DFT results

Cu$_{2}$HfSSe$_{2}$ (space group P2$_{1}$/m, #11) by DFT-PBEsol → lowest photon energy hν with α ≥ 10 μm⁻¹ 1.561 eV, optical reflectivity at a wavelength of 589 nm 42.11 %, 589 nm refractive index 4.004, k at 589 nm 1.620, 193 nm refractive index 2.083, k at 193 nm 1.767